compound  space group  system  functional  remark  result
C15 TaV2  Fd-3m  Na_Ta, 1/8 substitution  PBEsol  -  substitution energy 4.77 eV
In2S  P31m  (10-10) face, t_film = 17.1 Å  BEEF-vdW  doubtful: it includes the strain energy of another functional's geometry  surface energy 0.29 J/m²
Hf2ZrAgN  P2/m  C substituting for N, 1 in 6  PBEsol  -  density of states within about 0.4 eV of the Fermi level 0.534 states/eV per atom
Ge5Si3  P-4m2  P_Ge (site 3 of 3), 1/20 substitution  OFR2  doubtful: it includes the strain energy of another functional's geometry  substitution energy 0.55 eV